Computed values

## water-solvated Si(OH)3-NHSiF3, before any attack on the bond shown by the dash
B3LYP-D4/C-PCM results
Si–N distance to the leaving group: 1.722 Å

## second intermediate in the aqueous cleavage of the Si-N bond of Si(NHSiH3)(OSiH3)(OH)-NHSiH3 (a cluster model of silicon oxynitride) by HF2⁻, 3 further explicit waters, etchant at 1 mol/L, associative path; at this point: adduct
B3LYP-D4/C-PCM results
Si–N distance to the leaving group: 1.728 Å
Si–F distance to the incoming group: 1.722 Å
angle between the newly bound group and the leaving group at the reaction center: 90 °

## transition state of the gas-phase reaction Si(CH3)2(N(CH3)2)2 + SiF(OH)(OSiH3)2 → Si(CH3)2(N(CH3)2)(OSiF(OSiH3)2) + HN(CH3)2, singlet path; second reactant: a molecular model of a silanol beside a fluoride; surface modeled: silica
ωB97X-D3(BJ) results
distance between the Si and N atoms of the bond being broken: 1.92 Å
MBO(Si–N) for the breaking bond: 0.71
distance between the H and O atoms of the bond being broken: 1.77 Å
MBO(H–O) for the breaking bond: 0.08
r(Si–O) for the bond being formed: 2.30 Å
BO_Mayer(Si–O) of the forming bond: 0.29

## second transition state in the aqueous cleavage of the Si-N bond of Si(NHSiH3)3-NH2 (a cluster model of silicon nitride) by F⁻, 3 further explicit waters, etchant at 1 mol/L, associative path; at this point: H transfer
B3LYP-D4/C-PCM results
Si–N distance to the leaving group: 1.878 Å
magnitude of the imaginary wavenumber: 886 cm-1

## second intermediate in the aqueous cleavage of the Si-N bond of Si(NHSiH3)(OSiH3)(OH)-NHSiH3 (a cluster model of silicon oxynitride) by HF with H3O⁺, 3 further explicit waters, etchant at 1 mol/L, its parts already together, associative path; at this point: adduct
B3LYP-D4/C-PCM results
Si–N distance to the leaving group: 1.752 Å
Si–F distance to the incoming group: 1.716 Å
angle between the newly bound group and the leaving group at the reaction center: 91 °

## sixth intermediate in the aqueous cleavage of the Si-N bond of Si(NH2)2F-N(SiH3)2 (a cluster model of silicon nitride) by water (helped by H3PO4), 3 further explicit waters, etchant at 1 mol/L, associative path; at this point: adduct
B3LYP-D4/C-PCM results
Si–N distance to the leaving group: 1.994 Å

## third transition state in the aqueous cleavage of the Si-N bond of SiF3-N(SiH3)2 (a cluster model of silicon nitride) by HF with H3PO4, 3 further explicit waters, etchant at 1 mol/L, its parts already together, associative path; at this point: Si-O forms
B3LYP-D4/C-PCM results
Si–N distance to the leaving group: 1.942 Å
magnitude of the imaginary wavenumber: 48 cm-1
bond-forming Si–O distance: 2.988 Å
angle between the forming bond and the leaving-group bond: 94 °

## gaseous Si(NCO)4
PBE0-D3(BJ) results
central-atom-to-ligand Si-N distance: 1.683 Å
IAO partial charge of the central Si atom: 1.68 e
net atomic charge of the central silicon atom by Bader partitioning: 3.26 e

## the second intermediate in the aqueous cleavage of the Si-N bond of Si(OH)3-N(SiH3)2 (a cluster model of silicon nitride) by HF with H3PO4, 3 further explicit waters, etchant at 1 mol/L, its parts already together, associative path; at this point: adduct
B3LYP-D4/C-PCM results
Si–N distance to the leaving group: 1.740 Å
Si–F distance to the incoming group: 1.714 Å
angle between the newly bound group and the leaving group at the reaction center: 93 °

## fourth transition state in the aqueous cleavage of the Si-N bond of Si(OH)3-NH2 (a cluster model of silicon nitride) by F⁻, 4 further explicit waters, etchant at 1 mol/L, associative path; at this point: Si-N breaks
B3LYP-D4/C-PCM results
Si–N distance to the leaving group: 2.438 Å
magnitude of the imaginary wavenumber: 158 cm-1

## reactant complex of the gas-phase ligand exchange SiH3N(CH3)2 + AlH3 → SiH4 + AlH2(N(CH3)2), singlet
ωB97X-D3(BJ) results
r_Si–N (bond cleaved in the reaction): 1.79 Å
Mayer bond index of the Si-N bond that the reaction cleaves: 0.89
r_Al–H (bond cleaved in the reaction): 1.61 Å
Mayer bond index of the Al-H bond that the reaction cleaves: 0.93
Si-H bond distance (bond that forms during the reaction): 2.98 Å
Mayer bond order of the Si–H bond formed in the reaction: 0.03

## third transition state in the aqueous cleavage of the Si-N bond of Si(NH2)2-NH in the ring Si(NH2)2NH(SiH2NH)2 (a cluster model of silicon nitride) by HF, 3 further explicit waters, etchant at 1 mol/L, associative path; at this point: H transfer
B3LYP-D4/C-PCM results
Si–N distance to the leaving group: 1.739 Å
magnitude of the imaginary wavenumber: 789 cm-1

## sixth transition state in the aqueous cleavage of the Si-N bond of Si(NHSiH3)2(NH2)-NH2 (a cluster model of silicon nitride) by water (helped by H2PO4⁻), 3 further explicit waters, etchant at 1 mol/L, associative path; at this point: Si-N breaks
B3LYP-D4/C-PCM results
Si–N distance to the leaving group: 2.789 Å
magnitude of the imaginary wavenumber: 100 cm-1

## transition state of the gas-phase reaction Si(CH3)3(N(CH3)2) + SiH(NH2)3 → SiH(CH3)3 + Si(NH2)3(N(CH3)2), singlet path; second reactant: a molecular model of a hydride on nitride; surface modeled: silicon nitride
ωB97X-D3(BJ) results
r(Si–N) for the bond being formed: 1.84 Å
BO_Mayer(Si–N) of the forming bond: 0.78

## the gas-phase silylation SiH3N(CH3)2 + SiH2Cl2 → SiH3SiHCl2 + HN(CH3)2
ωB97X-D3(BJ) results
distance between the Si and N atoms of the reacting bond in the first reactant: 1.72 Å
Si-N Mayer BO (reacting bond, reactant 1): 1.11
Hirshfeld charge of Si in the first reactant: 0.34 e
internuclear distance of the reacting H–Si bond in the second reactant: 1.47 Å
Mayer bond order of the second reactant's reacting hydrogen–silicon bond: 0.94

## the fourth transition state in the aqueous cleavage of the Si-N bond of Si(NH2)(OH)2-NHSiH3 (a cluster model of silicon nitride) by acid hydrolysis with H3O⁺, 3 further explicit waters, etchant at 1 mol/L, associative path; at this point: Si-N breaks
B3LYP-D4/C-PCM results
Si–N distance to the leaving group: 2.854 Å
magnitude of the imaginary wavenumber: 39 cm-1

## third transition state in the aqueous cleavage of the Si-N bond of Si(OPO(OH)2)(OH)2-NHSiH3 (a cluster model of nitride in phosphoric acid) by F⁻, 3 further explicit waters, etchant at 1 mol/L, associative path; at this point: Si-N breaks
B3LYP-D4/C-PCM results
Si–N distance to the leaving group: 2.701 Å
magnitude of the imaginary wavenumber: 46 cm-1

## first transition state in the aqueous cleavage of the Si-N bond of Si(OSiH3)(NH2)2-NHSiH3 (a cluster model of silicon oxynitride) by HF with H3O⁺, 3 further explicit waters, etchant at 1 mol/L, its parts already together, associative path; at this point: Si-F forms and H transfer
B3LYP-D4/C-PCM results
Si–N distance to the leaving group: 1.695 Å
magnitude of the imaginary wavenumber: 142 cm-1
bond-forming Si–F distance: 2.418 Å
angle between the forming bond and the leaving-group bond: 80 °

## intermediate in the aqueous cleavage of the Si-N bond of Si(OH)3-NH2 (a cluster model of silicon nitride) by water, 2 further explicit waters, in pure water, associative path; at this point: adduct
B3LYP-D4/C-PCM results
Si–N distance to the leaving group: 1.987 Å

## second intermediate in the aqueous cleavage of the Si-N bond of Si(OH)2F-NHSiH3 (a cluster model of silicon nitride) by acid hydrolysis with H3O⁺, 3 further explicit waters, etchant at 1 mol/L, associative path; at this point: adduct
B3LYP-D4/C-PCM results
Si–N distance to the leaving group: 1.971 Å

## third activated complex formed as H3PO4 breaks the Si–N bond of Si(NHSiH3)2(NH2)-NHSiH3 (a cluster mimicking silicon nitride) in aqueous solution, 3 further explicit waters, etchant at 1 mol/L, associative path; at this point: Si-N breaks
B3LYP-D4/C-PCM results
Si–N distance to the leaving group: 2.564 Å
magnitude of the imaginary wavenumber: 141 cm-1

## first transition structure in the reaction where HF cleaves the Si–N bond of Si(OH)3–NHSi(OH)3 (a molecular model of silicon nitride) in water, 3 further explicit waters, etchant at 1 mol/L, associative path; at this point: Si-F forms
B3LYP-D4/C-PCM results
Si–N distance to the leaving group: 1.833 Å
magnitude of the imaginary wavenumber: 182 cm-1
bond-forming Si–F distance: 2.309 Å
angle between the forming bond and the leaving-group bond: 78 °

## fourth transition state in the aqueous cleavage of the Si-N bond of Si(NH2)2F-NHSiH3 (a cluster model of silicon nitride) by HF with H3O⁺, 3 further explicit waters, etchant at 1 mol/L, its parts already together, associative path; at this point: 2 H transfers
B3LYP-D4/C-PCM results
Si–N distance to the leaving group: 1.841 Å
magnitude of the imaginary wavenumber: 522 cm-1

## second intermediate in the aqueous cleavage of the Si-N bond of Si(NH2)3-NHCH3 (a cluster model of SiCN) by acid hydrolysis with H3O⁺, 3 further explicit waters, etchant at 1 mol/L, associative path; at this point: adduct
B3LYP-D4/C-PCM results
Si–N distance to the leaving group: 1.984 Å
Si–O distance to the incoming group: 1.660 Å
angle between the newly bound group and the leaving group at the reaction center: 87 °

## second transition state in the aqueous cleavage of the Si-N bond of Si(NHSiH3)2F-NHSiH3 (a cluster model of silicon nitride) by water, 3 further explicit waters, in pure water, associative path; at this point: 3 H transfers
B3LYP-D4/C-PCM results
Si–N distance to the leaving group: 1.780 Å
magnitude of the imaginary wavenumber: 607 cm-1

## first transition structure in the reaction where H3PO4 cleaves the Si–N bond of Si(NHSiH3)(NH2)2–NHSiH3 (a molecular model of silicon nitride) in water, 3 further explicit waters, etchant at 1 mol/L, associative path; at this point: Si-O forms
B3LYP-D4/C-PCM results
Si–N distance to the leaving group: 1.709 Å
magnitude of the imaginary wavenumber: 84 cm-1
bond-forming Si–O distance: 2.277 Å
angle between the forming bond and the leaving-group bond: 79 °

## third transition state in the aqueous cleavage of the Si-N bond of Si(NH2)2F-N(SiH3)2 (a cluster model of silicon nitride) by acid hydrolysis with H3O⁺, 3 further explicit waters, etchant at 1 mol/L, associative path; at this point: 2 H transfers
B3LYP-D4/C-PCM results
Si–N distance to the leaving group: 1.749 Å
magnitude of the imaginary wavenumber: 453 cm-1

## fifth intermediate in the aqueous cleavage of the Si-N bond of Si(NHSiH3)2(NH2)-NH2 (a cluster model of silicon nitride) by water (helped by H2PO4⁻), 3 further explicit waters, etchant at 1 mol/L, associative path; at this point: adduct
B3LYP-D4/C-PCM results
Si–N distance to the leaving group: 2.006 Å
Si–O distance to the incoming group: 1.658 Å
angle between the newly bound group and the leaving group at the reaction center: 87 °

## the second intermediate in the aqueous cleavage of the Si-N bond of SiF3-N(SiH3)2 (a cluster model of silicon nitride) by HO2⁻ (keeping its O-O bond), 3 further explicit waters, etchant at 1 mol/L, associative path; at this point: adduct
B3LYP-D4/C-PCM results
Si–N distance to the leaving group: 1.802 Å

## the second intermediate in the aqueous cleavage of the Si-N bond of Si(NHSiH3)F2-NHSiH3 (a cluster model of silicon nitride) by HF with H3O⁺, 3 further explicit waters, etchant at 1 mol/L, its parts already together, associative path; at this point: adduct
B3LYP-D4/C-PCM results
Si–N distance to the leaving group: 1.856 Å

## fourth intermediate in the aqueous cleavage of the Si-N bond of Si(NH2)2F-NHSiH3 (a cluster model of silicon nitride) by F⁻, 4 further explicit waters, etchant at 1 mol/L, associative path; at this point: adduct
B3LYP-D4/C-PCM results
Si–N distance to the leaving group: 2.026 Å
Si–O distance to the incoming group: 1.745 Å
angle between the newly bound group and the leaving group at the reaction center: 91 °

## the sixth transition state in the aqueous cleavage of the Si-N bond of Si(NH2)2-NH in the ring Si(NH2)2NH(SiH2NH) (a cluster model of silicon nitride) by water (helped by H3PO4), 3 further explicit waters, etchant at 1 mol/L, associative path; at this point: Si-N breaks
B3LYP-D4/C-PCM results
Si–N distance to the leaving group: 2.443 Å
magnitude of the imaginary wavenumber: 133 cm-1